According to transition-state theory on rev-vdW-DF2//r²SCAN+rVV10 (no better than guessing on published processes), the initial uptake of RuO4 after the inhibitor benzotriazole (100 Pa; a full layer wherever it stays) on bare Cu(111) versus methylated amorphous SiO2 (a model of SiOCH), with 2.8 Si-CH3 and 1.4 OH per nm² (precursor at 10 Pa) (remark: this method missed its lab check on sticking probabilities; first steps on ideal surfaces, not a film's selectivity; one patch of a glass that a learned potential made; the slab may have a lower form; this approach missed its lab check on selectivity; uptake on Cu(111) is rough; uptake on SiOCH may be too low) has a decadic logarithm of the uptake rate ratio r(Cu(111))/r(SiOCH) at 150 °C of 7.9, a decadic logarithm of the uptake rate ratio r(Cu(111))/r(SiOCH) at 250 °C of 6.5 and a decadic logarithm of the uptake rate ratio r(Cu(111))/r(SiOCH) at 350 °C of 5.5.